Simulation summary

BaNi4O8 (barium nickel oxide) (#166) by MS1 (remark: doubtful: the average over energy may be far from the value at the Fermi level itself, and can even change the other way) -> mean density of states in a window of roughly ±0.4 eV centred on E_F 0.393 states/eV per atom, spin polarization near E_F 27.56 %
BaScB2O6 (#148) by r2SCAN+D3(BJ)+SOC -> mean density of states in a window of roughly ±0.4 eV centred on E_F 0.441 states/eV per atom
Ca2Co3O8 (calcium cobalt oxide) (#12), F_{O} (site 1 of 3), 1 out of 16 by DFT (r2SCAN) -> mean density of states in a window of roughly ±0.4 eV centred on E_F 0.268 states/eV per atom, spin polarization near E_F -89.48 %, total spin magnetic moment of the cell 5 Bohr magnetons, highest spin magnetic moment among all atomic sites 0.717 Bohr magnetons
Ag2GaSnSe4 (I-4) by optB86b-vdW -> mean density of states in a window of roughly ±0.4 eV centred on E_F 0.308 states/eV per atom
NbCoP (niobium cobalt phosphide) (#157) by DFT (r2SCAN) -> mean density of states in a window of roughly ±0.4 eV centred on E_F 0.708 states/eV per atom
Ba2V5O9 (barium vanadium oxide) (#123), Va_{Ba}[0], 32 atoms per supercell by vdW-DF2 -> mean density of states in a window of roughly ±0.4 eV centred on E_F 0.402 states/eV per atom
1T-titanium(IV) telluride (#164), Al_{Ti}, 1 out of 9 by vdW-DF-cx -> mean density of states in a window of roughly ±0.4 eV centred on E_F 0.478 states/eV per atom
L12 Pt3Sn (Pm-3m), Si substituting for Sn, 12.5% Si by rMS-RPBEl -> mean density of states in a window of roughly ±0.4 eV centred on E_F 0.357 states/eV per atom
Mo2GaC MAX phase (#194), Li_{Mo}, 1 out of 16 by optB88-vdW -> mean density of states in a window of roughly ±0.4 eV centred on E_F 0.554 states/eV per atom
La2YGaN (lanthanum yttrium gallium nitride) (#123) by MS-B86bl -> mean density of states in a window of roughly ±0.4 eV centred on E_F 0.496 states/eV per atom
TiNiAl5 (Cm) by DFT (LDA) -> mean density of states in a window of roughly ±0.4 eV centred on E_F 0.610 states/eV per atom
SrCa2LaIr (P4/mmm), Sc substituting for Sr, 25% Sc by BLYP -> mean density of states in a window of roughly ±0.4 eV centred on E_F 0.839 states/eV per atom
intermetallic V3PdCu (#107), Va_{Pd}[0], 25 atoms per supercell by hybrid DFT (HSE06) -> mean density of states in a window of roughly ±0.4 eV centred on E_F 0.604 states/eV per atom
intermetallic MnPdCu4 (#216), Re_{Mn}, 1 out of 4 by hybrid DFT (HSE06) -> mean density of states in a window of roughly ±0.4 eV centred on E_F 0.323 states/eV per atom, spin polarization near E_F -7.61 %, total spin magnetic moment of the cell 15.4 Bohr magnetons, highest spin magnetic moment among all atomic sites 4.505 Bohr magnetons
kotulskite (palladium monotelluride), Br_{Te}, 1 out of 24 by r2SCAN+SOC (remark: doubtful) -> mean density of states in a window of roughly ±0.4 eV centred on E_F 0.450 states/eV per atom
intermetallic CoPd (#187), Ni_{Pd} (site 1 of 2), 25% Ni doping by MS1 -> mean density of states in a window of roughly ±0.4 eV centred on E_F 0.701 states/eV per atom, spin polarization near E_F -45.35 %, total spin magnetic moment of the cell 8.924 Bohr magnetons, highest spin magnetic moment among all atomic sites 1.913 Bohr magnetons
HfWSi (Pnma) by DFT (r2SCAN) -> mean density of states in a window of roughly ±0.4 eV centred on E_F 0.370 states/eV per atom
intermetallic Pt3In7 (#229) by hybrid DFT (HSE06) -> mean density of states in a window of roughly ±0.4 eV centred on E_F 0.210 states/eV per atom
1T-vanadium(IV) sulfide, Te_{V}, 25% Te doping by DFT (LDA) -> mean density of states in a window of roughly ±0.4 eV centred on E_F 0.557 states/eV per atom, spin polarization near E_F 40.44 %, total spin magnetic moment of the cell 2.991 Bohr magnetons, highest spin magnetic moment among all atomic sites 0.917 Bohr magnetons
Zr5TaAsN5 (#1), mid pair by DFT-PBEsol -> mean density of states in a window of roughly ±0.4 eV centred on E_F 0.337 states/eV per atom
intermetallic Hf2V3Mo2 (#12) by hybrid DFT (HSE06) (remark: doubtful: this method may have relaxed the cell to another structure than the given one) -> mean density of states in a window of roughly ±0.4 eV centred on E_F 0.662 states/eV per atom
BaCuO2 (P4/mmm) by BEEF-vdW -> mean density of states in a window of roughly ±0.4 eV centred on E_F 0.295 states/eV per atom
Nb5S2 (niobium sulfide) (#2), Vac_{Nb}[0] (4-fold site), 28 atoms per supercell by DFT (r2SCAN) -> mean density of states in a window of roughly ±0.4 eV centred on E_F 0.679 states/eV per atom
intermetallic Cu3ZnAl2 (#74), Zn_{Cu}[0] (14-fold site), 24 atoms per supercell by hybrid DFT (HSE06) -> mean density of states in a window of roughly ±0.4 eV centred on E_F 0.158 states/eV per atom
Co2HfSi2 (cobalt hafnium silicide) (#139), Bi_{Hf}, 1 out of 5 by hybrid DFT (HSE06) -> mean density of states in a window of roughly ±0.4 eV centred on E_F 0.297 states/eV per atom
Mg3SiGe (#26) by HSE03 -> mean density of states in a window of roughly ±0.4 eV centred on E_F 0.239 states/eV per atom
Zr2TiSe3Te3 (#156), P_{Se} (site 3 of 3), 1 out of 12 by DFT (r2SCAN) (remark: doubtful: the average over energy may be far from the value at the Fermi level itself, and can even change the other way) -> mean density of states in a window of roughly ±0.4 eV centred on E_F 0.247 states/eV per atom
Ta5Nb2C7 (tantalum niobium carbide) (#166), B_{C} (site 2 of 4), 4.76% B doping by hybrid DFT (HSE06) -> mean density of states in a window of roughly ±0.4 eV centred on E_F 0.268 states/eV per atom
intermetallic Ta3Sn (#223), W_{Ta}, 1 out of 24 by hybrid DFT (HSE06) -> mean density of states in a window of roughly ±0.4 eV centred on E_F 0.735 states/eV per atom
Pd4GaAl3 (R3), neutral Ga-on-Pd antisite (13-fold site), 32-atom cell by r2SCAN-L -> mean density of states in a window of roughly ±0.4 eV centred on E_F 0.183 states/eV per atom
BaLaMn2S5 (barium lanthanum manganese sulfide) (#123), I_{S} (site 2 of 2), 1 out of 20 by DFT (r2SCAN) (remark: not the ground state; doubtful) -> mean density of states in a window of roughly ±0.4 eV centred on E_F 0.124 states/eV per atom
intermetallic NiIn5 (#140), Ge_{In} (10-fold site), 1 out of 20 by DFT (r2SCAN) (remark: doubtful) -> mean density of states in a window of roughly ±0.4 eV centred on E_F 0.315 states/eV per atom